MoNi9Bi2 (space group P4/mmm) was studied in MACE-MPA-0 (machine-learned potential), where its c44 equals 51.58 GPa, its Poisson's ratio from the Hill-averaged bulk and shear moduli equals 0.329, its aggregate compressional wave velocity VP equals 4.536 km/s, its transverse acoustic velocity vT in polycrystalline form equals 2.290 km/s and its Debye temperature from elastic wave velocities equals 323.0 K. Within HSE06, Ra2LaOsO6 (space group Fm-3m) (ε_biax = +3% in the (001) plane) is found to have a magnetization M of 0.30 μB per atom. RuPtP (space group F-43m) was studied in PBEsol, where its formation energy per atom equals -0.52 eV per atom. Within PET-OMat-S (machine-learned potential), Rh2CoPb (space group I4/mmm) (+3% shear strain between [001] and [100]) is found to have a strain-induced change in total energy of 2.838 meV/atom and a shear stress component of 1.923 GPa. LaMoN3 (space group P21/m) (ε_biax = -2% in the (001) plane) was studied in r2SCAN, where its electron effective mass m* equals 0.83 m₀. WAg2Ni2 (space group C2/m) (ε_biax = -3% in the (001) plane) was studied in mBEEF, where its mean density of states in a window of roughly ±0.2 eV centred on EF equals 0.411 states/eV per atom. ordered Zn0.2Mg0.8Se0.4Te0.6 (space group C2/m) was studied in PBEsol, where its atomic volume equals 23.4 Å³ per atom. Within PBEsol, Ag7Pb (space group Fm-3m) is found to have an atomic volume of 17.9 Å³ per atom. Within r2SCAN, Hg4SeSTe2 (space group I-4) is found to have a formation energy per atom of -0.20 eV per atom. Within r2SCAN, Cd2In2O5 (space group R3m) is found to have an atomic volume of 14.8 Å³ per atom. Within r2SCAN, ordered K0.25Cs0.75I (space group Cmmm) is found to have a Debye temperature from elastic wave velocities of 100.7 K. Within HSE06, CsLiSe (space group Cmcm) is found to have an electron effective mass m* of 0.34 m₀.